DFT results

Within r²SCAN, Cu2ZnTiTe4 (space group P31) is found to have a D<sub>calc</sub> of 5.71 g cm⁻³, a signed distance to the hull of all other phases (positive above) of -2 meV per atom and a cohesive energy (E<sub>coh</sub>) of 3.39 eV/atom.
K2NiF4-type Ba2RuO4 (space group I4/mmm) was studied in r²SCAN, where its D<sub>calc</sub> equals 6.74 g cm⁻³, its signed distance to the hull of all other phases (positive above) equals -8 meV per atom and its density of states at the Fermi level equals 0.30 per eV per atom.